{"compound": "Ga2Sn2Bi", "space_group": "I4/mmm", "method": "PBEsol+D3(BJ)", "remark": "doubtful: it includes the strain energy of another functional's geometry", "formation energy [eV atom⁻¹]": 0.03}